DFT results

[r²SCAN+rVV10] 1T-HfS2 in P-3m1, Ti on Hf's site: distance from the Ti atom to its nearest neighbour, S (charge 0) = 2.45 Å, displacement of the Ti atom from the lattice site (charge 0) = 0.01 Å, distance from the Ti atom to its nearest neighbour, S (charge -1) = 2.48 Å, displacement of the Ti atom from the lattice site (charge -1) = 0.01 Å